Simulation summary

Crystal, Symmetry, Method, Remark, Heat of formation [eV per atom]
KLaFeTaO6, "F-43m, no. 216", PBEsol, -, -2.5
WHfO4, Cmmm, PBE, -, -2.5
TaSnPt2Te8, "P2/m, no. 10", r2SCAN+D3(BJ), -, -0.3
Sc2BiAlO6, "P-6m2, no. 187", PBEsol, -, -2.6
Pb2TiCrO6, "P4/mmm, no. 123", PBEsol, doubtful: it includes the strain energy of another functional's geometry, -2.1
ZrSi3C2Ge2, "P3m1, no. 156", vdW-DF-cx, -, 0.1
Ti4Co7Ge6, Im-3m, PBEsol, -, -0.6
NbIrSi, "Pnma, no. 62", optB88-vdW, -, -0.8